DFT results

compound, space group, theory, remark, energy of mixing from SnSi7Ge8 and SnSi7C8 in the I-4m2 structure [meV/atom]
SnSi7Ge3C5, Cm, MACE-MPA-0 (machine-learned potential), doubtful: the cell and its end members may not have kept one structure, 355.5